DFT results

1. Ni5O8 (No. 186): r2SCAN+U mass density 5.62 g cm⁻³, energy relative to the most stable decomposition products 111 meV/atom
2. LiCu3Ge2O6 (C2/m): r2SCAN meta-GGA mass density 5.86 g cm⁻³, energy relative to the most stable decomposition products -26 meV/atom, cohesion energy 4.61 eV/atom